* ZrO2 (space group P42/nmc), Ta substituting for Zr, 1 in 8: AM05 net μ_spin per cell 0.916 μ_B, largest local spin magnetic moment μ_spin 0.565 μ_B
* Ga3O6Sc (space group R3), neutral gallium vacancy (site 3 of 3), cell size N_atoms = 40: GGA-PBEsol net μ_spin per cell 3 μ_B, largest local spin magnetic moment μ_spin 0.469 μ_B